Task: estimate the RPBE on r2SCAN+rVV10 geometries result for the ZrN/ZnO/ZrN stack in short circuit ((0001)-oriented wurtzite film, N-terminated (111) electrodes) (MFM stack with abrupt interfaces, single-domain FE of 8 cation layers, rock-salt-phase ZrN strained to the FE lattice) (remark: not checked against measurements; carriers spilled into the film in r2SCAN+rVV10, so barriers and fields reflect a pinned band edge, not the interface).
Answer: electric field in the film perpendicular to the interfaces (positive in the polarisation direction) -6.8 MV/cm

Q: What does r2SCAN+rVV10//rev-vdW-DF2 give for the surface reaction SiH3Cl* → SiH3* + Cl* on NiSi (111), Ni/Si-terminated, carrying 6.9 Cl per nm² beforehand (1.16 nm² surface supercell) (remark: the same calculation in rev-vdW-DF2 missed its lab check on clean surfaces' barriers; the layer rearranges into a higher form than its reference, and a lower one may exist; the surface itself rearranges; DFT didn't follow the whole path)?
A: The reverse activation energy relative to the separately adsorbed products is 1.62 eV.

Task: estimate the transition-state theory with Eckart tunneling on PBE0-D3(BJ)//ωB97X-D3(BJ) (ωB97X-V for some structures) result for the homogeneous gas-phase protolytic reaction between RuOF4 and HCOOH producing RuO(HCOO)F3 and HF (remark: the same calculation in ωB97M-V missed its lab check on rates; overstated, as the saddle lies below the reactants).
Answer: log10(k∞/cm³ molecule⁻¹ s⁻¹) at 100 °C -11.9, log10(k∞/cm³ molecule⁻¹ s⁻¹) at 200 °C -12.4, log10(k∞/cm³ molecule⁻¹ s⁻¹) at 300 °C -12.7 and log10(k∞/cm³ molecule⁻¹ s⁻¹) at 400 °C -12.8

Task: estimate the r2SCAN-D4//ωB97X-D3(BJ) result for the gas-phase ion-pair formation e⁻ + MgCp(NEt2) → MgCp⁻ + NEt2⁺ (rearranged) + e⁻ (remark: not checked against measurements).
Answer: thermodynamic energy threshold E_thr at 0 K 7.29 eV

Task: estimate the ωB97X-D3(BJ) result for gaseous Co(CO)(NO)(PMe3)⁺ (doublet, cation of: carbonyl(nitrosyl)(trimethylphosphine)cobalt).
Answer: ZPVE 3.548 eV

Task: estimate the DFT-PBEsol result for Ru (Fm-3m, cubic) (constant hydrostatic P = −2 GPa, (111)[11-2] shear, other σij relaxed, stress and strain referenced to the state under P alone) (remark: not checked against measurements; in r2SCAN an instability sets in before the peak).
Answer: theoretical shear strength at the first true-stress peak 24.2 GPa and engineering shear strain at peak shear stress 21 %

Q: What does LAK on r2SCAN geometries give for an In atom (bonded to 5 O; 2.71 Å from the defect) at interstitial H (charge +1; as a hydroxyl; nearest metals Ga at 2.4 Å, In at 2.6 Å, In at 2.7 Å, In at 3.0 Å and Ga at 3.1 Å) in a-In-Ga-O (cation ratio In:Ga = 1:2) (remark: such values missed their lab check, which had only other elements; a learned potential made the glass)?
A: The QCC C_Q for In-115 is 196 MHz.

Q: What does DD-PBE0 on HSE06 geometries give for a complex of an Al substitutional on Si and an Al substitutional on Si in HfSiO4 (I41/amd, tetragonal) (charge -1, spin 1/2, about Cs symmetry, nucleus: Hf with 8 O at 2.07 to 2.32 Å, 2.19 Å from the atom with the most spin) (remark: this charge is never the stable one)?
A: The Voronoi spin population of the atom is -0.011 electrons.

Q: What does r2SCAN+rVV10 give for Sn-doped polar orthorhombic ZrO2 (Pca2₁) with Sn on 6.25% of cation sites ((001) film, -2% biaxial strain, Zr30Sn2O64 SQS cell, single domain, axis 1 = long axis, axis 3 ∥ P (fluorite reference)) (remark: not checked against measurements)?
A: The out-of-plane d33,f of a substrate-clamped film is -2.86 pm/V.

Q: What does DFT-HSE06 give for a complex of an O-on-N antisite and a C substitutional on N in sinoite (Si2N2O) (charge +1, spin 1/2, about C1 symmetry, nucleus: O with 2 Si at 1.62 Å, 2.82 Å from the atom with the most spin)?
A: The isotropic hyperfine parameter a for ¹⁷O is -5.23 MHz, the ¹⁷O dipolar hyperfine coupling T (A∥ = a_iso + 2T) is -3.50 MHz, the CQ(¹⁷O) is -5.18 MHz, the EFG asymmetry parameter η is 0.13, the Voronoi spin population of the atom is 0.020 electrons and the net s-electron spin within the atom's projector augmented-wave sphere is 0.001 electrons.

Task: estimate the ωB97M-V//ωB97X-D3(BJ) result for gaseous Cu(N(CH3)2)(dmap) (dmap: 1-dimethylamino-2-propoxide).
Answer: multiplicity of the most stable spin state 2

Q: What does HSE06 on r2SCAN geometries give for a Zn atom (bonded to 4 O; 2.80 Å from the defect) at an O vacancy holding two H (charge +2; as one H on metal and a hydroxyl; the missing O was bonded to 2 In and 1 Ga; nearest metals Ga at 1.7 Å, In at 2.3 Å, In at 2.9 Å, In at 3.3 Å and Zn at 3.4 Å) in amorphous In-Ga-Zn oxide (In:Ga:Zn = 3:1:1) (remark: such values missed their lab check; a learned potential made the glass; includes a lasting rearrangement of the glass)?
A: The ⁶⁷Zn quadrupole coupling C_Q (eQV_zz/h) is 15.2 MHz.

Q: What does r2SCAN+rVV10 give for the etch step Cl2(g) → Cl (on 1 O) + Cl (on 1 W) (Cl2 breaking its Cl-Cl bond) on adsorbate-free m-WO3(001) (surface unit cell of 1.08 nm²)?
A: The Cl-Cl distance at the transition state, a bond that the reaction breaks is 2.64 Å and the lower-bound estimate of the imaginary harmonic frequency at the transition state is 175 cm^-1.

Task: estimate the PBE0-D3(BJ) on r2SCAN+rVV10 geometries result for one NO molecule in amorphous organosilicate dielectric (SiCOH) containing one -CH3 group per silicon atom (simulated as Si22C22O33H66) (diffusion bottleneck in a single cell, its center 2.22 Å from the closest atom of the guest-free glass, closest contact d(O–H) = 2.39 Å) (remark: not checked against measurements; the glass is a bond-switching model; the search can miss sites where the gas takes an electron or reacts; the gas only turns or shifts at the saddle; the barrier is only a lower bound for its path; a lower path may be missing).
Answer: percolation barrier for permeation through the glass, measured from the free gas 0.19 eV and Ea for diffusion (highest transition state on the easiest route through the glass vs. the most stable site) 0.39 eV

Task: estimate the DFT-HSE06 result for P on C's site next to P on Si's site in 4H-SiC (P63mc) (4H polytype, charge +1, spin 1/2, on the hexagonal site of C and the quasi-cubic site of Si, about Cs symmetry, nucleus: Si with 4 C at 1.88 to 1.90 Å, 2.78 Å from the atom with the most spin) (remark: this charge is never the stable one).
Answer: Voronoi spin population of the atom 0.045 electrons, net p-electron spin within the atom's projector augmented-wave sphere 0.002 electrons and atomic d spin population ρd (PAW sphere) 0.010 electrons

Task: estimate the transition-state theory on RPBE//r2SCAN+rVV10 result for the etch step (*N)2SiF2 + HF(g) → (*N)SiF3 + *NH (HF breaking the Si-N back bond; once the site has reacted with 1 HF) on β-Si3N4(10-10) with 4.5 × 10¹⁴ NH2/cm² and 4.5 × 10¹⁴ NH/cm² (1.32 nm² supercell) (remark: r2SCAN+rVV10 missed its lab check on barriers).
Answer: log₁₀ of the barrier-crossing rate (s⁻¹ per free site) from the gas phase at 250 °C and 1 Torr -9.9, log₁₀ of the barrier-crossing rate (s⁻¹ per free site) from the gas phase at 600 °C and 1 Torr -5.0, log10 of the elementary-step rate constant in s⁻¹ from the adsorbed state at T = 25 °C -18.2, log10 of the elementary-step rate constant in s⁻¹ from the adsorbed state at T = 250 °C -5.2 and log10 of the elementary-step rate constant in s⁻¹ from the adsorbed state at T = 600 °C 1.7

Task: estimate the DD-RSH-CAM result for a Cl substitutional on P in zinc-blende BP (F-43m, cubic) (remark: unreliable, as a larger cell changes the relaxation energy greatly).
Answer: relaxation energy for electron capture in charge state +2 0.19 eV

Q: What does LAK on r2SCAN geometries give for a Ga atom (neighbours O at 1.83, 1.85, 1.88 and 1.91 Å; nearest metal Ga at 2.90 Å; 1.93 Å from the defect) at an O vacancy (charge +2; the missing O was bonded to 2 Ga and 1 Zn; nearest metals Zn at 1.9 Å, Ga at 1.9 Å, Ga at 3.0 Å, Zn at 3.3 Å and Ga at 3.5 Å) in a-Ga-Zn-O (cation ratio Ga:Zn = 2:1) (remark: such values missed their lab check; a learned potential made the glass)?
A: The C_Q(⁷¹Ga) is 18.5 MHz and the EFG asymmetry parameter η is 0.20.

Q: What does rev-vdW-DF2//r2SCAN+rVV10 give for the etch step F2(g) → F (on 1 O) + F (on 2 Zn) (F2 breaking its F-F bond) on amorphous-phase InGaZnO4 with a clean, unfunctionalized surface (1.16 nm² supercell) (remark: not checked against measurements; a lower product lies off this path; one patch of a glass that a learned potential made)?
A: The energy of reaction (infinitely separated reactants to product) is -2.46 eV.

Task: estimate the PBE0-D3(BJ)//ωB97X-D3(BJ) result for the gas-phase reaction Hf(CH3O)(MeCp)2(CH3) + Si(O)(OSiH3)2 → Hf(OSi(CH3)(OSiH3)2)(CH3O)(MeCp)2 (second reactant: a molecular model of a silanone, which is an Si=O; surface modeled: silica) (remark: not checked against measurements).
Answer: 298 K reaction enthalpy -394.6 kJ/mol

Task: estimate the rev-vdW-DF2 result for the band of the symmetric Mo-N stretch of NH bonded to two Mo and N (mixed with the skeletal bend at NH bonded to two Mo and N; one mode per cell) at the reacting site after the step N2H4 → NHNH2* + H* (N2H4 dissociates at a bond to H) on clean Mo(110) (1.1 nm² supercell) (remark: not checked against measurements; the product may have lower forms).
Answer: infrared intensity I⊥ (per cell, field perpendicular to the surface plane) 0.2 km/mol

Task: estimate the DFT-r2SCAN result for (10-10) cleavage of Pd-Al compound Pd2Al3 (P-3m1, trigonal) (D5₁₃ (Ni2Al3-type) structure, cleaved between planes 1.22 Å apart, Al-terminated on one side and mixed Pd/Al-terminated on the other) (remark: not checked against measurements).
Answer: relaxed cleavage energy (sum over both faces, 1×1 cell) 3.12 J/m², rigid decohesion energy (sum over both surfaces, no relaxation) 3.40 J/m², ideal cleavage strength (rigid separation) 20.5 GPa, displacement jump at peak traction 0.6 Å and rigid decohesion energy per bond crossing the cleavage plane 0.46 eV

Task: estimate the rev-vdW-DF2 result for the CHC(C)O* fragmentation step giving CCO* + CH* on an Ir(100) slab.
Answer: transition-state C–C bond length for the bond being broken 2.17 Å, abs(ν_imag) at the TS, rigid slab 444 cm^-1, q_ads(TS), net Bader charge -0.53 e and ZPE correction to Ea,fwd -0.08 eV

Q: What does RPBE give for the cobalt platinum oxide CoPtO2 (R-3m, rhombohedral) (remark: not checked against measurements)?
A: The areal ballistic conductance for transport normal to the (0001) plane is 0.0164 ×10¹⁵ S/m², the areal ballistic conductance for transport normal to the (10-10) plane is 0.403 ×10¹⁵ S/m², the areal ballistic conductance for transport normal to the (11-20) plane is 0.435 ×10¹⁵ S/m², the areal ballistic conductance for transport normal to the (10-11) plane is 0.399 ×10¹⁵ S/m² and the orientation-averaged ballistic conductance per unit area is 0.331 ×10¹⁵ S/m².